gaseous cod, name: 1,5-cyclooctadiene / binary-encounter-Bethe (BEB) theory on G0W0 levels//ωB97X-D3(BJ) (remark: not checked against measurements) / electron energy at the peak of the ionization cross section 72 eV
gaseous Al(NEt2), name: (diethylamido)aluminium / binary-encounter-Bethe (BEB) theory on G0W0 levels//ωB97X-D3(BJ) (remark: not checked against measurements) / electron energy at the peak of the ionization cross section 66 eV
gaseous GeH4, name: germane / binary-encounter-Bethe (BEB) theory on G0W0 levels//ωB97X-D3(BJ) (remark: not checked against measurements) / electron energy at the peak of the ionization cross section 58 eV
gaseous N2H4, name: hydrazine / binary-encounter-Bethe (BEB) theory on G0W0 levels//ωB97X-D3(BJ) (remark: not checked against measurements) / electron energy at the peak of the ionization cross section 80 eV